Simulation summary

1. GaMe3 adsorbed on α-cristobalite SiO2(101) with 4.9 Cl per nm², coverage 0.61 per nm², intact: r2SCAN+rVV10 (remark: at best metastable, as a reacted form is lower in r2SCAN+rVV10) nearest nonbonded approach of adsorbate Ga to surface Cl 3.01 Å